Calculations on the reaction Hf(NEtMe)4 → Hf(NEtMe)3* + NEtMe* (Hf(NEtMe)4 = tetrakis(ethylmethylamido)hafnium) at a full inhibitor layer of butylphosphonic acid (bound by BuPO3H2 → PC4H10O3* + ½ H2; 5.7 per nm²), less one molecule per cell, on bare Ru(0001) (1.57 nm² cell) with rev-vdW-DF2//r²SCAN+rVV10 (remark: not checked against measurements; a surface atom is drawn up, over an unknown barrier; from a constrained structure, not a true saddle; the reference layer relaxed to a lower form) yield a transition-state level, with the zero of energy at the separated reactants of 6.32 eV, an E_TS − E_IS, with the adsorbed state as initial state (IS) of 6.93 eV and a ΔE_TS, inhibited minus uninhibited surface, each at its best site of 8.64 eV.
With r²SCAN+rVV10, we obtain for the reaction O-H* + Ru(acac)2(CO)2 → O-Ru(acac)(CO)2* + Hacac (Ru(acac)2(CO)2 = bis(acetylacetonato)dicarbonylruthenium) at a full inhibitor layer of (dimethylamino)trimethylsilane (bound by SiMe3(NMe2) + H* → SiC3H9* + C2H7N; 2.8 per nm²), less one molecule per cell, on amorphous SiO2 with 4.1 OH/nm² (A = 1.45 nm² per cell) (remark: not checked against measurements; one patch of a glass that a learned potential made; the slab has a lower form; the top may be a constrained point on the way into the layer) a transition-state level, with the zero of energy at the separated reactants of 0.79 eV and a ΔE_TS, inhibited minus uninhibited surface, each at its best site of 1.00 eV.
Calculations on the reaction Mo(MeCp)(CO)2(NO) → Mo(MeCp)(CO)(NO)* + CO (Mo(MeCp)(CO)2(NO) = dicarbonyl(methylcyclopentadienyl)(nitrosyl)molybdenum) at a full inhibitor layer of acetylacetone (enol) (bound by Hacac + NH2* → C5H7O2* + NH3; 3.4 per nm²), less one molecule per cell, on a-Si3N4 slab terminated by NH2 (4.3 nm⁻²) and NH (4.3 nm⁻²) (A = 1.16 nm² per cell) with rev-vdW-DF2//r²SCAN+rVV10 (remark: not checked against measurements; an unconfirmed saddle; its edge-sharing tetrahedra may be unusually reactive; one patch of a glass that a learned potential made; the slab has a lower form) yield a transition-state level, with the zero of energy at the separated reactants of 1.81 eV, an E_TS − E_IS, with the adsorbed state as initial state (IS) of 2.54 eV and a ΔE_TS, inhibited minus uninhibited surface, each at its best site of 1.28 eV.
With rev-vdW-DF2//r²SCAN+rVV10, we obtain for the reaction Hf(NMe2)4 → Hf(NMe2)3* + NMe2* (Hf(NMe2)4 = tetrakis(dimethylamido)hafnium) at a full inhibitor layer of benzaldehyde (bound by benzaldehyde → C7H5O* + ½ H2; 2.0 per nm²) on clean W(110) (A = 1.48 nm² per cell) (remark: not checked against measurements; from a constrained structure, not a true saddle; the inhibitors move aside, over an unknown barrier) a transition-state level, with the zero of energy at the separated reactants of 0.32 eV, an E_TS − E_IS, with the adsorbed state as initial state (IS) of 1.00 eV and a ΔE_TS, inhibited minus uninhibited surface, each at its best site of 3.32 eV.
With r²SCAN+rVV10, we obtain for the reaction Ru(EtCp)* + H2 → RuH* + EtCpH on amorphous Al2O3 substrate (OH density 7.2/nm²) after the Ru(EtCp)2 precursor chemisorbs on O-H* and loses one ligand as EtCpH to leave O-Ru(EtCp)* (A = 1.11 nm² per cell) (remark: not checked against measurements; a lower path may exist; a structure isn't fully relaxed; one patch of a glass that a learned potential made; the reference surface relaxed to a lower form; the slab has a lower form) a transition-state level, with the zero of energy at the separated reactants of 1.10 eV.